Computed values

Ga₄CdSb₄Se in R3m, +1.6% biaxial strain in the (0001) plane, other dimensions held / PET-MAD-S 1.6 (machine-learned potential) / energy relative to the unstrained cell 5.204 meV/atom / mean in-plane stress, positive in tension 1.724 GPa